DFT results

Within GGA-PBEsol, BaGeV2O8 [P-3m1] (remark: doubtful) is found to have an average electron effective mass of 2.23 m₀.
Within LDA, Ag₂Cs₂HfSe₄ [C222] is found to have an average electron effective mass of 0.29 m₀.
Within r²SCAN, Br₃Na₂Tl [Immm] is found to have an average electron effective mass of 0.68 m₀.
ordered PbZr₀.₅Ti₀.₅O₃ [P4/mmm] was studied in GGA-PBEsol (remark: doubtful), where its average electron effective mass equals 0.74 m₀.